{"compound": "amorphous SiO2 on the (010) surface of β-Ga2O3", "system": "Ga atom (bonded to 5 O at 1.89 to 2.04 Å; 2.2 Å into the β-Ga2O3 from the interface) in a stack", "method": "hybrid DFT (HSE06)", "remark": "one small model of the interface", "Ga IAO charge (ground state) [e]": 1.15}
{"compound": "a-HfO2/a-InGa3Zn2O8 stack", "system": "Ga atom (bonded to 5 O at 1.83 to 2.11 Å; 2.2 Å from the defect's centre; 2.5 Å into the amorphous InGa3Zn2O8 from the interface) at an O vacancy (charge +2; 2.5 Å into the amorphous InGa3Zn2O8 from the interface) in a stack", "method": "hybrid DFT (HSE06)", "remark": "one small model of the interface; includes a wider rearrangement of the stack", "Ga IAO charge (ground state) [e]": 1.03}
{"compound": "Al2O3/GaAs(001) stack (Ga-terminated substrate)", "system": "Ga atom (bonded to 1 H at 1.58 Å, 1 O at 1.93 Å and 2 As at 2.41 to 2.44 Å; 0.8 Å into the GaAs from the interface) in a stack", "method": "hybrid DFT (HSE06)", "remark": "one small model of the interface", "Ga IAO charge (ground state) [e]": 0.43}
{"compound": "amorphous SiO2 on amorphous InGaZnO4", "system": "Ga atom (bonded to 3 O at 1.82 to 1.94 Å and 1 In at 2.59 Å; 1.5 Å from the defect's centre; 2.4 Å into the amorphous InGaZnO4 from the interface) at an O vacancy (charge 0; 1.3 Å into the amorphous InGaZnO4 from the interface) in a stack", "method": "hybrid DFT (HSE06)", "remark": "one small model of the interface; includes a wider rearrangement of the stack", "Ga IAO charge (ground state) [e]": 0.68}